The reaction Ru(tmm)(CO)3 → C7H5O3Ru* + H* (by C-H scission; Ru(tmm)(CO)3 = tricarbonyl(trimethylenemethane)ruthenium) at a full inhibitor layer of benzaldehyde (bound by benzaldehyde → C7H5O* + ½ H2; 2.5 per nm²), less one molecule per cell, on bare Ru(0001) (1.57 nm² cell) was studied in r²SCAN+rVV10 (remark: not checked against measurements), where its transition-state energy relative to the separated reactants equals -0.33 eV, its activation energy from the adsorbed state equals 0.48 eV, its inhibitor-induced shift in transition-state energy (inhibited minus uninhibited surface, each at its best site) equals 3.30 eV and its reaction energy with the products still adsorbed, referenced to the separated reactants equals -0.81 eV.